Simulation summary

When a surface Al atom (bonded to 3 O and H; 0.3 Å above the adsorbate-free surface's top heavy atom) beside intact adsorbed SiHMe3 on bare alpha-Al2O3 (0001) (surface coverage 0.73 nm⁻²) is calculated with HSE06 ΔSCF on r²SCAN+rVV10 geometries (remark: its lab check passed, but had no case like this; its calibration, in a metal, may not carry over; at best metastable, as a reacted form is lower), the Al 2p3/2 XPS peak position on a binding-energy scale zeroed at the adsorbate-free surface's vacuum level and calibrated with one measured line is 78.51 eV.